DFT results

We ran DFT (PBE) on HfTiSi2 [#11] (+3% biaxial strain in the (100) plane) and found that its volume is 16.9 Å³/atom. We ran DFT-LDA on Al2PAs [#115] and found that its volume is 21.1 Å³/atom. We ran DFT (PBEsol) on an isolated sheet of GaS (on the lattice of GaSe) and found that its ionization energy is 6.04 eV. When SrVAs2 [P21/c] is calculated with vdW-DF-cx, the calculated band gap is 0.00 eV. When Pb2HfZrO6 [#25] is calculated with DFT (PBE), the density is 8.791 g/cm³, the mean distance to the nearest neighbour is 2.150 Å, the lattice constant a is 4.155 Å, the lattice constant b is 8.315 Å, the lattice constant c is 4.265 Å and the mean distance from the Zr site to its 5 nearest neighbours is 2.082 Å. When NbWV2O8 [#10] is calculated with PET-OMat-S (machine-learned potential) (remark: doubtful: it relaxed to a cell whose proportions differ from the given one's by over 8%; without LO-TO splitting), the highest zone-center phonon frequency is 798 cm-1. When Si2GeP4 [#11] (+4.5% uniaxial strain along [001]) is calculated with DFT (r2SCAN), the volume is 22.4 Å³/atom. We ran rev-vdW-DF2 on TaNbP2 [#25] (remark: doubtful) and found that its mean Fermi velocity is 3.174 10⁵ m/s.